Calculated properties

r2SCAN predicts that La6N4P in Cmcm, No. 63 has a net magnetization of 0.0 Bohr magnetons per atom.

r2SCAN gives Au4Ba8Zn in C2/m, No. 12 a net magnetization of 0.0 Bohr magnetons per atom.